Simulation summary

DFT (PBEsol) run on MgKRbO₂ in I4mm, on the lattice of RbKCdO2 finished: calculated Eg = 0.90 eV